Crystal, Symmetry, Functional, Formation energy per atom [eV per atom]
Cs₂MnSe₄Zr, Fddd, r2SCAN+rVV10, -1.42
C₂SbY₃, P6₃/mmc, r2SCAN, -0.60
FeMg₃₀O₃₂Zn, P4/mmm, r2SCAN+U, -2.95
C₄NiTi₆, Cmcm, r2SCAN, -0.85